With HSE06, we obtain for NiAl₂Cu₃ (Pmmm) a bulk modulus B0 of 140 GPa.
Calculations on C9H7N3OSe (P-1) with rVV10 yield a bulk modulus B0 of 15 GPa.
With PET-OMat-S (machine-learned potential), we obtain for Sc9In2GaN3 (P-3m1) a bulk modulus B0 of 106 GPa.
Calculations on ZnInGaSe2Te2 (C2) with PET-OMat-S (machine-learned potential) yield a bulk modulus B0 of 29 GPa.